crystal & case & method & remark & isotropic hyperfine coupling constant A_iso of the 139La nucleus with the most spin density, charge state 0 [MHz] \\
\hline
interstitial-type H defect near the boundary of non-crystalline La₂O₃ on non-crystalline HfO₂ & 1.2 Å into the amorphous La2O3 from interface 1, bonded to 1 O at charge +1, bonded to 3 La at charge -1 & HSE06 & one site in one model; the H stays a proton, with its electrons on the stack's own atoms; this method missed its lab check & 203.9 \\